*CH2CCHC → *CHCCHC + *H over Ir(100) / harmonic transition-state theory on rev-vdW-DF2 (remark: this method missed its lab check on barriers) / log10 of the forward rate constant in s⁻¹ (200 °C) 12.9 / log10 of the forward rate constant in s⁻¹ (300 °C) 12.9 / log10 of the forward rate constant in s⁻¹ (400 °C) 12.9 / log10 of the backward rate constant in s⁻¹ (300 °C, per site at unit coverages) 6.7
Ru(CO)5(a) → Ru(CO)4(a) + CO(a) on oxygen-precovered ruthenium (0001) at 10.1 O nm⁻², 1.59 nm² cell / harmonic transition-state theory on r²SCAN+rVV10//rev-vdW-DF2 (remark: the same calculation in rev-vdW-DF2 missed its lab check on clean surfaces' barriers; an adsorbed state may be short-lived; may be too fast, as any rise to the separated fragments isn't counted) / log10 of the forward rate constant in s⁻¹ (200 °C) 13.0 / log10 of the forward rate constant in s⁻¹ (300 °C) 13.1 / log10 of the forward rate constant in s⁻¹ (400 °C) 13.1
reaction Rh(acac)(cod)* → Rh(cod)* + acac* on Rh(111) precovered with 5.7 CO per nm², 1.57 nm² cell, acac: acetylacetonate, cod: 1,5-cyclooctadiene / harmonic transition-state theory on RPBE//rev-vdW-DF2 (remark: DFT didn't follow the whole path; may be too fast, as any rise to the separated fragments isn't counted; the reactant is unbound in this method, so this means little) / log10 of the forward rate constant in s⁻¹ (200 °C) 13.0 / log10 of the forward rate constant in s⁻¹ (300 °C) 13.1 / log10 of the forward rate constant in s⁻¹ (400 °C) 13.1
the reaction Mo(acac)3* → Mo(CH3C(O)CC(CH3)O)(acac)2* + H* on Mo(110) precovered with 9.1 O per nm², 1.75 nm² cell, acac: acetylacetonate / harmonic transition-state theory on optB88-vdW//rev-vdW-DF2 (remark: the same calculation in rev-vdW-DF2 missed its lab check on clean surfaces' barriers; the barrier may be too high, as the path starts above the reactants' lowest state; may be too fast, as any rise to the separated fragments isn't counted) / log10 of the forward rate constant in s⁻¹ (200 °C) 2.2 / log10 of the forward rate constant in s⁻¹ (300 °C) 4.1 / log10 of the forward rate constant in s⁻¹ (400 °C) 5.5 / log10 of the reaction probability per collision from the gas (300 °C, if the layer doesn't block it) 0.0
reaction Ru(C6H6)(chd)* → Ru(chd)* + C6H6* on Al-terminated RuAl(100) precovered with 1.9 CH3CH(CH2)CH3 per nm², 1.61 nm² cell, chd: 1,3-cyclohexadiene / harmonic transition-state theory on RPBE//rev-vdW-DF2 (remark: only an estimate, as no saddle converged; may be too fast, as any rise to the separated fragments isn't counted; the reactant is unbound in this method, so this means little) / log10 of the forward rate constant in s⁻¹ (200 °C) -3.2 / log10 of the forward rate constant in s⁻¹ (300 °C) -0.2 / log10 of the forward rate constant in s⁻¹ (400 °C) 1.9
the reaction SiH3CH3* → SiH2CH3* + H* on Si-terminated C54-TiSi2(111) precovered with 15.4 F per nm², 1.36 nm² cell / harmonic transition-state theory on r²SCAN+rVV10//rev-vdW-DF2 (remark: the same calculation in rev-vdW-DF2 missed its lab check on clean surfaces' barriers; the surface itself rearranges; the layer rearranges into a lower form than its reference; the layer has a lower arrangement that the search missed; counts from the reactant's rearranged layer; the top may be too high, as its layer is in a higher form than the reactant's; may include a further rebuilding of the surface) / log10 of the forward rate constant in s⁻¹ (200 °C) -11.6 / log10 of the forward rate constant in s⁻¹ (300 °C) -7.7 / log10 of the forward rate constant in s⁻¹ (400 °C) -5.0